## Sr6AsN in C2/m, -2% uniaxial strain along [100]
CHGNet 0.3.0 (machine-learned potential) results
lowest zone-center optical phonon frequency (negative if imaginary): 34.48 cm⁻¹